Computed values

A freestanding sheet of HfZrVS6 [R3, No. 146] (2 layers thick) was studied in rVV10, where its electron work function equals 6.05 eV.
A (010)-oriented surface of ordered YSc0.5Ga0.5N2 [C2/m, No. 12] (4.9-Å-thick slab) was studied in DFT (r2SCAN), where its γ_surf equals 2.65 J/m^2.
Te substituting for Br in PtBr2I2 [C2/m] (1 in 10) was studied in PBEsol+SOC (remark: doubtful: the moment doesn't fit the electron count, so bands are partly filled on this k-mesh), where its cell spin magnetic moment equals 0.708 Bohr magnetons, its max. atomic spin moment m_s equals 0.278 Bohr magnetons and its maximum on-site orbital magnetic moment (absolute value) equals 0.027 Bohr magnetons.
A niobium substitutional on hafnium (next to 4 Se and 2 Te) in ordered Hf0.75Zr0.25Se1.25Te0.75 [P1, No. 1] (1/6 substitution) was studied in SevenNet-l3i5+D3(BJ) (machine-learned potential), where its substitution energy E_sub equals 1.83 eV.
A neutral ruthenium antisite on the palladium site in RuPdSi4 [R-3m, No. 166] (24-atom supercell, referenced to the pure elements) was studied in DFT (PBEsol), where its formation energy E_f equals 0.21 eV.
Bi substituting for Ti in W2TiMoTe8 [Pmm2] (1 in 4) was studied in PET-MAD-S 1.6 (machine-learned potential) (remark: doubtful: it includes the strain energy of another functional's geometry), where its substitution energy E_sub equals 3.42 eV.
A (11-20)-oriented surface of Fe3CoNi3 [R3m, No. 160] (6.2-Å-thick slab) was studied in MACE-MPA-0 (machine-learned potential), where its γ_surf equals 2.41 J/m^2.
Within hybrid DFT (HSE06), a freestanding sheet of Pt3TeS5 is found to have a computed maximum gap around the Fermi energy of 1.834 eV and a computed gap between the highest occupied and lowest unoccupied levels of 1.834 eV.